DFT results

crystal  space group  case  functional  remark  result
Nb<sub>6</sub>As<sub>5</sub>P  #5  +3% biaxial strain in (001), no Poisson relaxation  DFT (PBEsol)  -  strain-induced change in total energy 37.72 meV per atom; mean in-plane stress (negative in compression) 11.40 GPa
lanthanum tantalate  #119  [110] axis strained uniaxially by +0.5%  DFT (PBEsol)  -  strain-induced change in total energy 0.113 meV per atom; applied uniaxial stress (σ > 0 for tension) 0.489 GPa
In<sub>3</sub>Cu<sub>5</sub>O<sub>4</sub>  #8  (010) biaxial strain, ε = -3%  DFT (PBEsol)  -  strain-induced change in total energy 7.031 meV per atom; mean in-plane stress (negative in compression) -2.306 GPa
GeSi5N8  Pm  +1.5% uniaxial strain along [010]  PET-MAD-S 1.6 (machine-learned potential)  -  strain-induced change in total energy 3.448 meV per atom; applied uniaxial stress (σ > 0 for tension) 6.819 GPa
In<sub>5</sub>Ga<sub>3</sub>N<sub>8</sub>  #81  (001) biaxial strain, ε = +0.5%  DFT (PBE)  -  strain-induced change in total energy 0.332 meV per atom; mean in-plane stress (negative in compression) 0.812 GPa
Zr<sub>2</sub>TiNiSi<sub>4</sub>  #6  ε = -3% along [010], all other strain components zero  PET-OMat-S (machine-learned potential)  -  strain-induced change in total energy 10.64 meV per atom; applied uniaxial stress (σ > 0 for tension) -7.643 GPa
Sr<sub>2</sub>TiNbO<sub>6</sub>  #123  [100] axis strained uniaxially by +0.8%  MACE-MPA-0 (machine-learned potential)  -  strain-induced change in total energy 0.717 meV per atom; applied uniaxial stress (σ > 0 for tension) 2.184 GPa
Hf<sub>4</sub>WC<sub>5</sub>  #166  (0001) biaxial strain, ε = +1%  MACE-MPA-0 (machine-learned potential)  -  strain-induced change in total energy 4.473 meV per atom; mean in-plane stress (negative in compression) 5.870 GPa
Cd<sub>2</sub>AsI  #156  [0001]–[1-100] shear strain: +3%  PET-OMAD-S+D3(BJ) (machine-learned potential)  -  strain-induced change in total energy 0.053 meV per atom; τ 0.021 GPa
rutile TiO2  P42/mnm  +3% uniaxial strain along [001], other dimensions held  Buckingham (force field)  -  strain-induced change in total energy 11.98 meV per atom; applied uniaxial stress (σ > 0 for tension) 12.30 GPa
GaAl<sub>3</sub>B<sub>2</sub>P<sub>6</sub>  #8  (100) biaxial strain, ε = -4.5%  PET-MAD-S 1.6 (machine-learned potential)  -  strain-induced change in total energy 46.48 meV per atom; mean in-plane stress (negative in compression) -10.03 GPa
GaAlAsSb  #25  ε = -2.25% along [100], all other strain components zero  DFT (PBEsol)  -  strain-induced change in total energy 4.990 meV per atom; applied uniaxial stress (σ > 0 for tension) -2.743 GPa
Ni<sub>3</sub>Sn<sub>2</sub>  #62  +2% biaxial strain in (001), no Poisson relaxation  PET-MAD-S 1.6 (machine-learned potential)  -  strain-induced change in total energy 10.78 meV per atom; mean in-plane stress (negative in compression) 5.518 GPa
BiNbSe<sub>4</sub>  -  2D slab, uniaxially strained in-plane by -0.75%, normal to a shortest lattice vector  DFT (PBE)  -  strain-induced change in total energy 0.481 meV per atom; in-plane uniaxial stress (+ tensile, − compressive) -0.458 N/m
HfZrTi<sub>2</sub>Se<sub>8</sub>  #25  [100]–[010] shear strain: +3.6%  PET-MAD-S 1.6+D3(BJ) (machine-learned potential)  -  strain-induced change in total energy 3.243 meV per atom; τ 1.171 GPa
demicheleite-(Cl) (BiSCl)  Pnma  +3% uniaxial strain along [010], other dimensions held  PET-MAD-S 1.6+D3(BJ) (machine-learned potential)  -  strain-induced change in total energy 4.695 meV per atom; applied uniaxial stress (σ > 0 for tension) 1.908 GPa
ZrTiS<sub>2</sub>Se<sub>2</sub>  #156  (0001) biaxial strain, ε = -1.5%  optB88-vdW  -  strain-induced change in total energy 4.883 meV per atom; mean in-plane stress (negative in compression) -2.215 GPa
Hf<sub>3</sub>NbO<sub>8</sub>  #115  (001) biaxial strain, ε = +2%  DFT (PBEsol)  doubtful: it includes the strain energy of another functional's geometry  strain-induced change in total energy 35.82 meV per atom
BaTiO3  Amm2  +1% biaxial strain in the (001) plane  MACE-MPA-0 (machine-learned potential)  -  strain-induced change in total energy 2.485 meV per atom; mean in-plane stress (negative in compression) 2.878 GPa
GaP  R-3m  -0.75% biaxial strain in the (0001) plane  DFT (r2SCAN)  -  strain-induced change in total energy 1.484 meV per atom; mean in-plane stress (negative in compression) -1.516 GPa
Hg<sub>3</sub>ZnCdSeTe<sub>4</sub>  #8  (010) biaxial strain, ε = +0.8%  AM05  -  strain-induced change in total energy 0.948 meV per atom; mean in-plane stress (negative in compression) 0.574 GPa
C  Fd-3m  +1% biaxial strain in the (111) plane  PET-OMat-S (machine-learned potential)  -  strain-induced change in total energy 4.144 meV per atom; mean in-plane stress (negative in compression) 11.45 GPa
CdZn<sub>3</sub>S<sub>4</sub>  #156  [1-100] axis strained uniaxially by +1.2%  PET-OMat-S (machine-learned potential)  -  strain-induced change in total energy 0.733 meV per atom; applied uniaxial stress (σ > 0 for tension) 0.900 GPa
iron  #139  (001) biaxial strain, ε = -1%  MEAM (force field)  -  strain-induced change in total energy 3.800 meV per atom; mean in-plane stress (negative in compression) -4.341 GPa